formula & method & remark & result \\
\hline
Fm$\bar{3}$m Al (111)/Fm$\bar{3}$m PrH$_{2}$ (111) & r²SCAN+rVV10 & - & work of interfacial separation 1.47 J m-2; shortest interatomic distance across the interface 1.90 Å; work function difference (Al minus PrH$_{2}$) 1.32 eV \\
Cmcm YGe (111)/P4/nmm ZrSiS (001) & r²SCAN+rVV10 & - & work of interfacial separation 1.13 J m-2; shortest interatomic distance across the interface 2.61 Å; work function difference (YGe minus ZrSiS) -1.04 eV \\
ZrNI on ZrSe2 & HSE06 with r²SCAN's spin-orbit shift & - & computed E$_{g}$(ZrSe$_{2}$) 1.08 eV; computed E$_{g}$(ZrNI) 1.17 eV \\
Fm$\bar{3}$m CoSi$_{2}$ (110)/Pm$\bar{3}$m SrTiO$_{3}$ (100), fit 2 & r²SCAN+rVV10 & - & shortest interatomic distance across the interface 1.71 Å; potential step due to the interface dipole 0.850 eV \\
F$\bar{4}$3m ZnS (111)A/P4$_{1}$2$_{1}$2 TeO$_{2}$ (110) & r²SCAN+rVV10 & - & work of interfacial separation 0.959 J m-2; shortest interatomic distance across the interface 1.90 Å; potential step due to the interface dipole -0.0591 eV \\
I4/mmm WSi$_{2}$ (001)/P6$_{3}$/mmc WS$_{2}$ (0001) & r²SCAN+rVV10 & this method failed a lab check: work of separation & work of interfacial separation 0.516 J m-2 \\
Fm$\bar{3}$m Na$_{2}$Se (111)/Fm$\bar{3}$m Cs$_{2}$ZrCl$_{6}$ (111) interface & r²SCAN+rVV10 with HSE06 band edges & - & VBO (Na$_{2}$Se − Cs$_{2}$ZrCl$_{6}$) 3.26 eV; CBO (Na$_{2}$Se − Cs$_{2}$ZrCl$_{6}$) 1.28 eV \\
P212121 Ag2SiO3(010) on P42/mnm SnO2(100) & r²SCAN+rVV10 & - & work of interfacial separation 1.14 J m-2; shortest interatomic distance across the interface 1.99 Å; potential step due to the interface dipole -0.551 eV \\